Formula & System & Method & Remark & Reaction energy of the ligand's uptake [eV] \\
\hline
InF$_{3}$(01-12) slab & reaction In(hfac)2* + F* + Hhfac(g) → In(hfac)3* + HF(g) at a top In atom (originally bonded to 6 F), surface unit cell of 1.17 nm² & rev-vdW-DF2//r2SCAN+rVV10 & not checked against measurements; a state may be metastable; crowded by its periodic images & 0.43 \\